Calculated properties

- Ni(001)/ZrO2(100)/Ni(001) heterostructure in short circuit with ZrO2 in the P42/nmc phase, 8 cation planes thick, clamped to the polar phase's lattice, pseudocubic indices, fourfold axis in the plane along the polar phase's long axis, fcc Ni strained to fit the film, abrupt single-domain model: RPBE on r²SCAN+rVV10 geometries (remark: not checked against measurements) E(capacitor) − E(same capacitor, polar film) 60 meV per formula unit, contribution of both interfaces and the field to the energy difference from the polar capacitor 0.17 J m-2
- Pt(110)/m-ZrO2(001) (P21/c)/Pt(110) capacitor under short-circuit boundary conditions, 8 cation planes thick, clamped to the polar phase's lattice, twofold axis a along the polar phase's long axis, fcc Pt strained to fit the film, abrupt single-domain model: PBEsol with a finer k-mesh on r²SCAN+rVV10 geometries (remark: not checked against measurements; the electrode is strained by up to 5.3%; an electrode reconstructed; an electrode reconstructed in the reference capacitor) E(capacitor) − E(same capacitor, polar film) -30 meV per formula unit
- shorted capacitor with O-ended RuO2(100) electrodes on both sides of monoclinic (P21/c) HfO2 (001), 8 cation planes thick, clamped to the polar phase's lattice, twofold axis a along the polar phase's long axis, rutile RuO2 strained to fit the film, single domain: LDA on r²SCAN+rVV10 geometries (remark: not checked against measurements; an electrode reconstructed; an interface reacted; an energy is sensitive to spin; an electrode reconstructed in the reference capacitor) E(capacitor) − E(same capacitor, polar film) 4 meV per formula unit, contribution of both interfaces and the field to the energy difference from the polar capacitor 0.49 J m-2